Computed values

With PBEsol, we obtain for cubic HgAl₂ (#225) an average DOS within approximately ±0.4 eV of the Fermi level of 0.259 states/eV per atom.
With r2SCAN, we obtain for orthorhombic Ga₅Sb₃Se₃ (#25) (remark: without LO-TO splitting) an ω_max(Γ) of 276 cm-1.